Calculated properties

At the DFT (PBE) level, a (10-10) slab of Ba4HgCdSn2 (R-3m, rhombohedral) (8.7 Å thick layer) shows a nearest-neighbor distance averaged over all atoms of 3.518 angstrom, a film thickness (nucleus to nucleus) of 6.965 angstrom and a shortest interatomic distance of 3.402 angstrom.
At the DFT (PBEsol) level, a (110) slab of B3 AlP (5.8 Å thick layer) shows a nearest-neighbor distance averaged over all atoms of 2.342 angstrom, a film thickness (nucleus to nucleus) of 4.243 angstrom and a shortest interatomic distance of 2.324 angstrom.
According to rev-vdW-DF2, a free-standing 2D crystal of GeSb2Se4 (R3m, rhombohedral) (1-layer-thick film) has a nearest-neighbor distance averaged over all atoms of 2.784 angstrom, a distance between the outermost atomic planes of 10.54 angstrom and a lattice parameter a of 3.990 angstrom.
According to DFT (PBE), a (100) slab of NbVO5 (Pmn2_1, orthorhombic) (7.4 Å thick layer) has a nearest-neighbor distance averaged over all atoms of 1.739 angstrom, a film thickness (nucleus to nucleus) of 6.254 angstrom and a shortest interatomic distance of 1.612 angstrom.
At the DFT (PBE) level, a (100) slab of Cd2Zn3Se4Te (Imm2, orthorhombic) (8.5 Å thick layer) shows a nearest-neighbor distance averaged over all atoms of 2.518 angstrom, a film thickness (nucleus to nucleus) of 7.141 angstrom and a shortest interatomic distance of 2.429 angstrom.
At the DFT-LDA level, the (100) surface of Sc3Ga2N5 (C2/m) (13.9 Å film) shows a nearest-neighbor distance averaged over all atoms of 2.057 angstrom, a film thickness (nucleus to nucleus) of 13.14 angstrom and a shortest interatomic distance of 1.911 angstrom.
According to r2SCAN meta-GGA, the (0001) surface of rhombohedral Bi (R-3m) (11.6 Å film) has a nearest-neighbor distance averaged over all atoms of 3.073 angstrom, a film thickness (nucleus to nucleus) of 10.01 angstrom and a shortest interatomic distance of 3.071 angstrom.
According to DFT (PBEsol), a (11-20) slab of AlB2-type ScB2 (P6/mmm, hexagonal) (10.9 Å thick layer) has a nearest-neighbor distance averaged over all atoms of 1.978 angstrom, a film thickness (nucleus to nucleus) of 9.540 angstrom and a shortest interatomic distance of 1.626 angstrom.
According to DFT (PBEsol), the (11-20) surface of CdHgTe2 (P3m1) (4.6 Å film) has a nearest-neighbor distance averaged over all atoms of 2.727 angstrom, a film thickness (nucleus to nucleus) of 2.788 angstrom and a shortest interatomic distance of 2.722 angstrom.
According to DFT (PBE), a (010) slab of CoNiGeSi (Pmn2_1, orthorhombic) (5.3 Å thick layer) has a nearest-neighbor distance averaged over all atoms of 2.349 angstrom, a film thickness (nucleus to nucleus) of 4.646 angstrom and a shortest interatomic distance of 2.311 angstrom.
At the r2SCAN meta-GGA level, a (001) slab of Pt (7.9 Å thick layer) shows a nearest-neighbor distance averaged over all atoms of 2.744 angstrom, a film thickness (nucleus to nucleus) of 5.765 angstrom and a shortest interatomic distance of 2.744 angstrom.
According to DFT (PBE), a (010) slab of brookite TiO2 (Pbca, orthorhombic) (4.6 Å thick layer) has a nearest-neighbor distance averaged over all atoms of 1.831 angstrom, a film thickness (nucleus to nucleus) of 3.980 angstrom and a shortest interatomic distance of 1.816 angstrom.
At the DFT (PBE) level, a (010) slab of TaWMo (Fmm2, orthorhombic) (11.5 Å thick layer) shows a nearest-neighbor distance averaged over all atoms of 2.731 angstrom, a film thickness (nucleus to nucleus) of 9.264 angstrom and a shortest interatomic distance of 2.689 angstrom.
At the DFT (PBE) level, a (11-20) slab of Sc3AlN4 (R-3m, rhombohedral) (7.8 Å thick layer) shows a nearest-neighbor distance averaged over all atoms of 2.081 angstrom, a film thickness (nucleus to nucleus) of 6.258 angstrom and a shortest interatomic distance of 1.941 angstrom.
At the r2SCAN meta-GGA level, a (110) slab of LiPd2Sn (Fm-3m, cubic) (8.9 Å thick layer) shows a nearest-neighbor distance averaged over all atoms of 2.650 angstrom, a film thickness (nucleus to nucleus) of 7.119 angstrom and a shortest interatomic distance of 2.565 angstrom.
At the DFT (PBEsol) level, a (100) slab of Fe4Ni (C2/m, monoclinic) (17.2 Å thick layer) shows a nearest-neighbor distance averaged over all atoms of 2.390 angstrom, a film thickness (nucleus to nucleus) of 15.96 angstrom and a shortest interatomic distance of 2.336 angstrom.
According to DFT (PBEsol), the (11-20) surface of PbSbAsO6 (P312) (5.1 Å film) has a nearest-neighbor distance averaged over all atoms of 1.870 angstrom, a film thickness (nucleus to nucleus) of 4.145 angstrom and a shortest interatomic distance of 1.675 angstrom.
At the DFT (PBEsol) level, a (100) slab of NaGeNO (Pca2_1, orthorhombic) (14.0 Å thick layer) shows a nearest-neighbor distance averaged over all atoms of 1.898 angstrom, a film thickness (nucleus to nucleus) of 12.48 angstrom and a shortest interatomic distance of 1.726 angstrom.
At the DFT (PBEsol) level, a (100) slab of MgAs2O6 (P4_2/mnm, tetragonal) (8.9 Å thick layer) shows a nearest-neighbor distance averaged over all atoms of 1.822 angstrom, a film thickness (nucleus to nucleus) of 8.868 angstrom and a shortest interatomic distance of 1.684 angstrom.
According to DFT (PBEsol), a (110) slab of PtNiSi (F-43m, cubic) (7.8 Å thick layer) has a nearest-neighbor distance averaged over all atoms of 2.341 angstrom, a film thickness (nucleus to nucleus) of 5.923 angstrom and a shortest interatomic distance of 2.317 angstrom.
At the DFT (PBEsol) level, a (001) slab of rutile-type VF2 (4.9 Å thick layer) shows a nearest-neighbor distance averaged over all atoms of 1.987 angstrom, a film thickness (nucleus to nucleus) of 3.009 angstrom and a shortest interatomic distance of 1.981 angstrom.
According to r²SCAN+D3(BJ), a free-standing 2D crystal of Hf3Se5S (P31m, trigonal) (2 ML) has a nearest-neighbor distance averaged over all atoms of 2.605 angstrom, a distance between the outermost atomic planes of 9.329 angstrom and a mean interlayer d-spacing of 6.197 angstrom.
According to DFT (PBEsol), the (001) surface of Co5Pt (P2/m) (18.4 Å film) has a nearest-neighbor distance averaged over all atoms of 2.446 angstrom, a film thickness (nucleus to nucleus) of 16.40 angstrom and a shortest interatomic distance of 2.408 angstrom.
At the PBE+D3(BJ) level, a free-standing 2D crystal of Zn2PBr (R3m, rhombohedral) (3 ML) shows a nearest-neighbor distance averaged over all atoms of 2.363 angstrom, a distance between the outermost atomic planes of 17.25 angstrom and a mean interlayer d-spacing of 6.806 angstrom.
According to PBE+D3(BJ), a free-standing 2D crystal of CeTe3 (Cmcm, orthorhombic) (1-layer-thick film) has a nearest-neighbor distance averaged over all atoms of 3.152 angstrom, a distance between the outermost atomic planes of 9.056 angstrom and a lattice parameter a of 4.367 angstrom.
At the DFT (PBEsol) level, a (001)-oriented film of Cu (≈14 Å thick, Cu → Co substitution at the outermost Cu sites) shows a nearest-neighbor distance averaged over all atoms of 2.502 angstrom, a distance between the outermost atomic planes of 12.47 angstrom and a nearest-neighbour distance from a substitution site to the rest of the slab of 2.489 angstrom.
At the DFT (PBEsol) level, the (010) surface of Ta2Mo2AsP3 (Cm) (8.3 Å film) shows a nearest-neighbor distance averaged over all atoms of 2.441 angstrom, a film thickness (nucleus to nucleus) of 7.119 angstrom and a shortest interatomic distance of 2.362 angstrom.
At the DFT (PBEsol) level, a free-standing 2D crystal of Mo4SeS3Te4 shows a nearest-neighbor distance averaged over all atoms of 2.515 angstrom, a distance between the outermost atomic planes of 3.536 angstrom, a lattice parameter a of 6.659 angstrom, a mean interatomic distance between sulfur and its 3 nearest neighbouring atoms of 2.409 angstrom and a mean interatomic distance between selenium and its 3 nearest neighbouring atoms of 2.540 angstrom.
According to PBE+D3(BJ), a sheet of HfZrSe2Te2 (P2/m) (2 layers) has a nearest-neighbor distance averaged over all atoms of 2.742 angstrom, a distance between the outermost atomic planes of 10.23 angstrom and a mean interlayer d-spacing of 6.452 angstrom.
According to DFT-LDA, the (010) surface of Mg2CdHg2S2Te3 (Cm) (6.5 Å film) has a nearest-neighbor distance averaged over all atoms of 2.557 angstrom, a film thickness (nucleus to nucleus) of 5.049 angstrom and a shortest interatomic distance of 2.372 angstrom.
At the DFT (PBEsol) level, the (10-10) surface of SbTe (P-3m1) (8.7 Å film) shows a nearest-neighbor distance averaged over all atoms of 2.856 angstrom, a film thickness (nucleus to nucleus) of 9.322 angstrom and a shortest interatomic distance of 2.687 angstrom.
At the DFT (PBEsol) level, a (110) slab of ZnO (F-43m, cubic) (4.8 Å thick layer) shows a nearest-neighbor distance averaged over all atoms of 1.890 angstrom, a film thickness (nucleus to nucleus) of 3.248 angstrom and a shortest interatomic distance of 1.853 angstrom.